DFT results

Calculations on CaWO4 in I41/a (-1% biaxial strain in the (001) plane) with PBE yield a strain normal to the (001) plane of 0.790 %. Calculations on Ga5P2As2Sb in I-4m2 (+3.6% biaxial strain in the (001) plane) with PBEsol yield a strain normal to the (001) plane of -3.402 %. With PBE, we obtain for tetragonal PdSe in P4_2/m, No. 84 (-3% biaxial strain in the (001) plane) a strain normal to the (001) plane of 3.203 %. Calculations on tetragonal Au2PdIn in P4/mmm, No. 123 (-1% biaxial strain in the (001) plane) with PBEsol yield a strain normal to the (001) plane of 1.761 %. With PBE, we obtain for tetragonal Sr2TiRuO6 in P4/mmm, No. 123 (+1.5% biaxial strain in the (001) plane) a strain normal to the (001) plane of -0.807 %. With r2SCAN, we obtain for tetragonal NbAg in P4/nmm, No. 129 (-0.5% biaxial strain in the (001) plane) a strain normal to the (001) plane of 0.526 %. Calculations on tetragonal Sr2TiNbO6 in P4/mmm, No. 123 (+0.5% biaxial strain in the (001) plane) with PBEsol yield a strain normal to the (001) plane of -0.260 %. With PBEsol, we obtain for tetragonal Fe7PtPd6 in P4/mmm, No. 123 (+1.5% biaxial strain in the (001) plane) a strain normal to the (001) plane of -1.556 %. Calculations on tetragonal Y2GeMoS8 in I-4m2, No. 119 (-2% biaxial strain in the (001) plane) with PBEsol yield a strain normal to the (001) plane of 1.256 %. With PBEsol, we obtain for tetragonal CsFe2SiAs in I4mm, No. 107 (+1.5% biaxial strain in the (001) plane) a strain normal to the (001) plane of -1.695 %. Calculations on tetragonal CrTaO4 in I4_1md, No. 109 (+2% biaxial strain in the (001) plane) with PBEsol yield a strain normal to the (001) plane of -1.417 %. Calculations on tetragonal BaCu2PBr in I4mm, No. 107 (+3% biaxial strain in the (001) plane) with PBE (remark: doubtful) yield a strain normal to the (001) plane of -1.472 %. Calculations on CaPd2As2 in I4/mmm (-4.5% biaxial strain in the (001) plane) with r2SCAN yield a strain normal to the (001) plane of 5.420 %. With PBEsol, we obtain for tetragonal Ca2HfMnBi4 in P-4m2, No. 115 (+1.5% biaxial strain in the (001) plane) a strain normal to the (001) plane of -1.566 %. Calculations on BaSrAl7Ge in P4mm (+2% biaxial strain in the (001) plane) with PBE yield a strain normal to the (001) plane of -1.410 %. With PBE, we obtain for T′-Pr2CuO4 in I4/mmm (+1.6% biaxial strain in the (001) plane) a strain normal to the (001) plane of -0.816 %. With PBE, we obtain for MnFe4 in I4/mmm (-1% biaxial strain in the (001) plane) (remark: doubtful) a strain normal to the (001) plane of 0.751 %. With PBE+D3(BJ), we obtain for rhombohedral BiSb3S2Te4 in R3m, No. 160 (+2.4% biaxial strain in the (001) plane) a strain normal to the (001) plane of -2.755 %. Calculations on rutile-type VF2 (+1% biaxial strain in the (001) plane) with PBEsol yield a strain normal to the (001) plane of -0.874 %. With PBE, we obtain for δ′-Ti2N (+3% biaxial strain in the (001) plane) a strain normal to the (001) plane of -1.874 %. With PBEsol, we obtain for SiC in I-4m2 (+2% biaxial strain in the (001) plane) a strain normal to the (001) plane of -1.891 %. Calculations on NbO2 in I41/amd (-3% biaxial strain in the (001) plane) with PBEsol yield a strain normal to the (001) plane of 0.987 %. With PBE, we obtain for tetragonal NbP in I4_1md, No. 109 (+2% biaxial strain in the (001) plane) a strain normal to the (001) plane of -1.934 %. With PBE, we obtain for Ba2ZrSnO6 in P4/mmm (+2.4% biaxial strain in the (001) plane) a strain normal to the (001) plane of -1.272 %.